Computed values

r²SCAN run on Dy2Pt2O7 (P21) (remark: 4f levels left out) finished: theoretical band gap = 0.78 eV
HSE06 run on Zn3WO6 (Pa-3) finished: theoretical band gap = 4.19 eV
HSE06 run on YHfTaO6 (Pna21) finished: theoretical band gap = 6.05 eV
BEEF-vdW run on Ba2Pd9Hg (P-6m2) finished: theoretical band gap = 0.00 eV
G0W0 with spin-orbit coupling run on Ga3Al2O6(AsO4) (R-3) finished: theoretical band gap = 4.81 eV
r2SCANh run on OsTe2 (Pa-3) finished: theoretical band gap = 0.55 eV
HSE06 run on orthorhombic BaCu2S2 finished: theoretical band gap = 2.07 eV [expt.: band gap = 2.3 eV (α)]
HSE06 run on Na3LaH2O2 (I4/mmm) finished: theoretical band gap = 4.54 eV